We ran harmonic transition-state theory on RPBE//rev-vdW-DF2 on the reaction N2H4* → NH2NH* + H* on Mo(321) precovered with 2.7 CH2CHCH2 per nm² (1.11 nm² cell) (remark: the layer rearranges into a higher form than its reference, and a lower one may exist) and found that its log10(kf/s⁻¹) at 200 °C is 9.1, its log10(kf/s⁻¹) at 300 °C is 9.7 and its log10(kf/s⁻¹) at 400 °C is 10.2.
We ran ωB97M-V//ωB97X-D3(BJ) on the gas-phase abstraction Ti(N(CH3)2)2Cl2 + NH2 → Ti(CH3NCH2)(N(CH3)2)Cl2 + NH3 and found that its Eckart tunneling correction factor for the highest transition state at 100 °C is 2.4, its Eckart tunneling correction factor for the highest transition state at 200 °C is 1.8, its Eckart tunneling correction factor for the highest transition state at 300 °C is 1.5 and its Eckart tunneling correction factor for the highest transition state at 400 °C is 1.3.
When V on Si's site in RuSi (Pm-3m) is calculated with RPBE on r²SCAN geometries (remark: not checked against measurements; the lone guest isn't fully relaxed; a moment differs between the k-meshes), the V impurity formation energy, referenced to bulk V and bulk Si is 0.53 eV.
When an extra C atom in amorphous TiN (in one cell, at the most stable site, with nearby atoms Ti 2.00, Ti 2.11, Ti 2.12, Ti 2.16, Ti 2.51 Å away) is calculated with r2SCAN meta-GGA (remark: a most stable site has a host atom moved to another place, and a lower one may have been missed; a learned potential made the glass), the ω_min of the three C vibrational modes in the frozen-host approximation is 326 cm⁻¹, the vibrational wavenumber of C in the frozen host (intermediate of three modes) is 542 cm⁻¹ and the frequency of the highest of three localized C vibrations with the host held fixed is 677 cm⁻¹.
When calcium replacing bismuth (CaBi) in BiSbTe3 (P2/m, no. 10) (ordered alloy, under the most favorable growth conditions for the defect, Δμ_Ca = -3.83 eV and Δμ_Bi = -0.67 eV relative to the elemental phases) is calculated with r²SCAN+rVV10 with HSE06 band edges (remark: an unsure finite-size correction; not checked against measurements), the defect formation energy at the valence band maximum (q = -1) is 0.50 eV and the defect formation energy at mid-gap is 0.20 eV.
We ran rev-vdW-DF2 on an ordered monolayer of the amine C6H7N (R-NH2 → RNH2*, R = phenyl) on clean Ti(0001) single-crystal surface (2-molecule cell, 3.85 molecules/nm²) (remark: r2SCAN+rVV10's magnetism here may be an artefact; not every molecule is bonded to the surface; a ring has leant over, and binds through its carbons; without spin, though the layer may be magnetic) and found that its mean count of surface attachment bonds is 10 per molecule, its mean bond length between adsorbate C and surface Ti is 2.36 Å and its mean bond length between adsorbate N and surface Ti is 2.47 Å.
We ran ωB97M-V//ωB97X-D3(BJ) (ωB97X-V for some structures) on the gas-phase oxygen transfer MoCp(CO)(NO) + N2O → MoOCp(CO)(NO) + N2 (remark: this method missed its lab check on activation energies; a far lower saddle may exist) and found that its ΔH‡ (298 K, singlet path, vs. separated reactants) is -4.3 kJ mol⁻¹.
When cadmium replacing tin (CdSn) in rutile SnO2 (charge 0, spin 1, about D2h symmetry, nucleus: Sn with 6 O at 2.04 to 2.07 Å, 2.04 Å from the atom with the most spin, mean of 2 alike) is calculated with HSE06 hybrid DFT, the site spin magnetisation (Voronoi-cell integration) is -0.005 electrons, the s-orbital spin population in the atom's PAW sphere is -0.007 electrons, the l = 1 component of the spin population in the atom's PAW sphere is -0.004 electrons, the d-orbital spin population in the atom's PAW sphere is 0.004 electrons and the f-orbital spin population in the atom's PAW sphere is 0.001 electrons.
We ran a collision-limit estimate on ωB97M(2)//PBE0-D3(BJ) on the gas-phase reaction Hf(CF3)(OMe)3 → Hf(OMe)3 + CF3 (remark: not checked against measurements) and found that its upper limit of log10 k∞ (k∞ in s⁻¹) at 200 °C is -17.2, its upper limit of log10 k∞ (k∞ in s⁻¹) at 300 °C is -10.7 and its upper limit of log10 k∞ (k∞ in s⁻¹) at 400 °C is -6.2.
We ran LAK ΔSCF on r²SCAN geometries on a Ga atom (neighbours O at 1.83, 1.84 and 1.85 Å; H at 1.62 Å; nearest metal Ga at 3.19 Å; 1.62 Å from the defect) at an O vacancy holding one H (charge +1; as H on metal; the missing O was bonded to 2 In and 2 Ga; nearest metals Ga at 1.9 Å, In at 2.3 Å, Ga at 2.5 Å, In at 2.8 Å and Ga at 3.6 Å) in amorphous In-Ga-Zn-O (In:Ga:Zn = 2:3:1) (remark: not checked against measurements; a learned potential made the glass; without the cell's charged background, about 0.2 eV higher per unit of positive charge) and found that its Ga 2p core-level binding energy shift relative to the Ga average in the defect-free film is -0.26 eV.
We ran rev-vdW-DF2 on Ge adatom on free-standing monolayer 2H-MoSe2 (remark: such values missed their lab check) and found that its (2+/+) defect level above the top of the valence band is -0.05 eV, its (2+/+) defect level below the bottom of the conduction band is 1.54 eV, its Fermi-level position of the +2/+1 charge-state transition, with the vacuum level as zero is -5.58 eV, its (+/0) defect level above the top of the valence band is 0.60 eV, its (+/0) defect level below the bottom of the conduction band is 0.89 eV and its Fermi-level position of the +1/0 charge-state transition, with the vacuum level as zero is -4.93 eV.
We ran ωB97X-D3(BJ) on the gas-phase abstraction Ir(Me-amd)(CO)2 + O → Ir(CH3NC(CH2)NCH3)(CO)2 + OH (Me-amd: N,N'-dimethylacetamidinate) and found that its change in entropy from reactants to products at 298 K and 1 bar is 20.3 J/(mol K) and its ZPE correction to ΔH_rxn is -13.4 kJ mol⁻¹.
When the reaction H(g) + F* → HF(g) (abstraction by a radical) at a surface Si atom at a step's edge on 4H-SiC(000-1) with single-bilayer steps and hydrogen passivation everywhere but the reaction site (co-adsorbed H on an adjacent Si, slab supercell with 2.62 nm² surface area per side) is calculated with HSE06-D3(BJ)//r²SCAN+rVV10 (remark: r2SCAN+rVV10 missed its lab check on barriers), the activation barrier from the adsorbed state is 1.63 eV, the ETS − E(separated reactants) is 1.59 eV, the reverse activation barrier measured from the adsorbed final state is 1.30 eV and the energetic span of the reaction path, desorption included (largest rise from any state to a later one) is 1.63 eV.
When an O vacancy with 2 F atoms added near the interface between HfSiO4 and Si(001) (0.4 Å into amorphous HfSiO4 from interface 1, the upper Si(001) face against HfSiO4) is calculated with r2SCAN meta-GGA (remark: one site in one model; not checked against measurements), the energy required to remove 2 F as free atoms, with the charge staying at 0 is 10.66 eV, the Eb relative to 2 isolated F atoms (Eb > 0 if bound), EF at the valence band maximum of Si is 10.66 eV, the binding energy of 2 F atoms with respect to free atoms, positive for bound, Fermi level at the middle of the Si band gap is 10.66 eV and the binding energy of 2 F atoms with respect to free atoms, positive for bound, Fermi level at the Si conduction-band edge is 10.66 eV.
We ran PBEsol on r²SCAN+rVV10 geometries on a Pca2_1 Hf0.5Zr0.5O2 (001) slab in vacuum (6 cation layers) (polar axis c, Hf and Zr in alternate planes, 1×2 cell, with 2 × (OH⁻ added on the positive face and H⁺ added on the negative face), doped with 1 Ta for Hf and 1 N for O per 53 Å² cell, dopants in the middle layers) (remark: not checked against measurements) and found that its ΔE_sol for host + monoclinic TaON → doped host + monoclinic HfO2 is 0.504 eV per Ta.
We ran r2SCAN meta-GGA on iridium replacing germanium (IrGe) in rutile GeO2 (charge -1, atom: Ge with 6 O at 1.84 to 1.93 Å, 2.9 Å from the defect) and found that its net Bader charge on Ge in the ground state is 2.59 e and its Ge Bader charge variation ΔQ with respect to the perfect lattice is 0.01 e.
We ran r2SCAN meta-GGA on ZrB2 (P6/mmm, no. 191) (AlB2-type, uniaxial tension along [10-10], other stress components relaxed) and found that its stiffness of the softest long-wavelength acoustic mode at a tensile strain of 8.8% is 47.7 GPa.
When an ordered monolayer of the thiol C18H38S (R-SH → RS* + H*, R = octadecyl, H* on a surface anion) on bare tetragonal SrTiO3(001), SrO-ended (3-molecule cell, 4.95 molecules/nm²) is calculated with rev-vdW-DF2 (remark: this kind of calculation missed its lab check; protons moved, so the layer isn't quite the equation's product), the monolayer thickness (top atom of the uncoated surface to top atom of the molecules, excluding H) is 22.5 Å.
When an O atom (neighbours Zn at 1.90 Å (which has 4 O), Zn at 1.94 Å (4 O), Zn at 1.98 Å (4 O), Zn at 1.98 Å (4 O)) in amorphous In-Zn-O with In:Zn = 1:2 (pristine, quenched model 5, 1 eV broadening, energies calibrated against the measured ZnO peak) is calculated with r²SCAN with a full core hole (remark: such values missed their lab check; a learned potential made the glass), the rising-edge energy at 0.25 Mb in the O K-edge absorption spectrum is 532.33 eV, the normalized first moment of the O K-edge XAS spectrum over 528–548 eV is 538.60 eV and the photon energy hν of the single maximum in the O K-edge photoabsorption cross-section is 536.9 eV.
We ran HSE06+D3(BJ) on interstitial hydrogen near the interface between amorphous SiO2 and monolayer MoS2 (interface 1, 0.4 Å deep in monolayer MoS2, binds 1 O when in charge state +1 and 1 S when in charge state -1) (remark: one site in one model; includes a wider rearrangement of the stack; its depth differs with its charge; this method missed its lab check; includes rebonding) and found that its frozen-geometry 0 → +1 transition level above the valence-band top of monolayer MoS2 is 0.65 eV, its reorganisation energy released in charge state +1 after vertical charge transition from 0 is 1.10 eV and its ΔQ = (Σ mi ΔR_i²)^½ between charge states +1 and 0 is 3.5 amu^½ Å.
When the carbon–vacancy complex (CO–VO) in zircon (ZrSiO4) (at the global minimum of its migration energy profile) is calculated with r2SCAN meta-GGA (remark: not checked against measurements), the lowest of the three principal elastic dipole components, charge -2, Fermi level pinned to the VBM (positive = lattice dilation) is 6.8 eV, the middle principal elastic dipole moment at charge -2, Fermi level at VBM (sign convention: positive expands the crystal) is 8.1 eV and the largest principal value of the elastic dipole tensor in charge state -2 with the Fermi level at the VBM (positive for lattice expansion) is 9.4 eV.
We ran optB88-vdW on rev-vdW-DF2 geometries on an ordered monolayer of the thiol C4H10S (R-SH → RS* + H*, R = butyl, H* on a surface anion) on uncoated AlN(10-10) substrate (1-molecule cell, 3.24 molecules/nm²) (remark: this kind of calculation missed its lab check; such changes were mostly too negative) and found that its work function change upon coating (vacuum level shift, no band bending) is -0.92 eV.
We ran r2SCAN meta-GGA on a free-standing 1.75 nm thick (0001) film of TaSi2 (P6222, no. 180) (8-monolayer film, J ∥ [11-20], 300 K) (remark: not checked against measurements) and found that its conductance per unit width in the ballistic limit (Fermi energy shifted by -0.2 eV) is 10.2 G₀/nm, its conductance per unit width in the ballistic limit (Fermi energy shifted by -0.1 eV) is 11.1 G₀/nm, its conductance per unit width in the ballistic limit (Fermi energy shifted by +0.1 eV) is 10.5 G₀/nm and its conductance per unit width in the ballistic limit (Fermi energy shifted by +0.2 eV) is 10.5 G₀/nm.
When an In atom (bonded to 6 O at 2.12 to 2.34 Å) (the highest in coupling of 3 such) in amorphous In-Zn-O with In:Zn = 5:1 (undefected host, quenched structure no. 4) is calculated with r2SCAN meta-GGA (remark: such values missed their lab check, which had only other elements; a learned potential made the glass), the ¹¹⁵In C_Q is 216 MHz and the quadrupolar asymmetry is 0.79.
We ran rev-vdW-DF2//r²SCAN+rVV10 on the etch step *OH + *OH → *O + H2O(g) (H2O forming from OH and a neighbouring OH; once the site has reacted with 2 HF) on pristine amorphous Al2O3 (at a site with one O that starts bonded to H at 0.97, Al at 1.86 and Al at 1.87 Å, whose 0.97 Å bond breaks, 1.11 nm² cell) (remark: not checked against measurements; one patch of a glass that a learned potential made; the initial surface may have a lower form) and found that its activation energy barrier is 1.45 eV and its E(TS) − E(adsorbed products) is 0.23 eV.
When the ligand transfer O* + MoF6 → O-MoF5* + F*, which hands F to a top Mg atom (originally bonded to 5 O) on adsorbate-free MgO(100) (surface unit cell of 1.41 nm²) is calculated with r²SCAN+rVV10, the Bader charge of the reacting Mg atom at the transition state is 1.76 e, the Bader charge of the reacting O atom at the transition state is -1.21 e, the Bader charge of the reacting Mo atom at the transition state is 3.08 e and the Bader charge of the reacting F atom at the transition state is -0.87 e.
When the gas-phase dissociative electron attachment e⁻ + La(NH2)(OiPr)2 → La(NH2)(OiPr)⁻ + OiPr is calculated with ωB97M-V//ωB97X-D3(BJ) (remark: not checked against measurements), the thermochemical threshold Eth(0 K) is 4.18 eV.
When a tungsten interstitial defect (W_i) in ZB GaAs (charge +2, spin 1, about C3v symmetry, nucleus: As with 4 Ga at 2.50 to 2.53 Å and 1 W at 2.78 Å, 2.78 Å from the atom with the most spin, mean of 3 alike) is calculated with r²SCAN on HSE06 geometries, the ⁷⁵As nuclear quadrupole coupling constant is 29.1 MHz and the site spin magnetisation (Voronoi-cell integration) is 0.084 electrons.
We ran collision-limit rate theory on ωB97M-V//ωB97X-D3(BJ) on the gas-phase proton-transfer reaction In(OH)Cl2 + H2O → In(OH)2Cl + HCl (remark: this method missed its lab check on rates; no saddle was found, and the real rate may be far lower) and found that its upper bound on log₁₀(k∞/k_coll) at 100 °C is -11.8, its upper bound on log₁₀(k∞/k_coll) at 200 °C is -9.4, its upper bound on log₁₀(k∞/k_coll) at 300 °C is -7.8 and its upper bound on log₁₀(k∞/k_coll) at 400 °C is -6.7.
When an O atom (bonded to 1 Ga and 2 Zn; 2.91 Å from the defect) at an O vacancy with one H 2.3 Å away (charge -1; as H on metal; the missing O was bonded to 2 Ga and 1 Zn; the metals nearest to the vacant site are Zn at 1.2 Å, Ga at 1.7 Å, Ga at 2.5 Å, Ga at 3.0 Å and Ga at 3.1 Å) in amorphous Ga-Zn oxide (Ga:Zn = 2:1) is calculated with HSE06 on r²SCAN geometries (remark: such values missed their lab check; a learned potential made the glass; metals trap two of the electrons), the ¹⁷O quadrupolar coupling constant C_Q is 4.62 MHz.
When Au on Al's site in InAl3P4 (P-43m) (an ordered alloy, with the pure elements as reservoirs) is calculated with HSE06 hybrid DFT (remark: not checked against measurements), the defect formation energy at mid-gap is 2.95 eV, the equilibrium charge state for a mid-gap Fermi level is -1 e, the defect formation energy at the valence band maximum (q = +1) is 2.95 eV, the defect formation energy at the valence band maximum (q = 0) is 3.24 eV, the defect formation energy at the valence band maximum (q = -1) is 4.15 eV and the defect formation energy at the valence band maximum (q = -2) is 5.57 eV.
When perovskite (KTaO3)_8 containing 1 substitutional Nb at Ta positions (SG R3m, relaxed to stress = 0, apc ≤ bpc ≤ cpc, 1 domain, 0 K, const. strain) is calculated with DFT (PBEsol) (remark: the same calculation in r2SCAN+rVV10 missed its lab check; functionals disagree on whether it's polar; the soft mode is very sensitive to the pseudopotentials; seems to include a switch that may be irreversible; the cell is polar, so this may be a frozen ferroelectric's response), the relative permittivity εr in the c direction from the D–E chord between ±1 MV/cm is 176, the change in c-axis polarization on applying 1 MV/cm along c with the stiffer polarity is 10.54 μC/cm², the charged energy density at 1 MV/cm along c, in the less polarisable sense is 4.07 J/cm³, the field-induced polarization at 1 MV/cm along c (softer field polarity) is 20.50 μC/cm² and the c-axis energy storage density (ESD) at 1 MV/cm for the softer polarity is 3.98 J/cm³.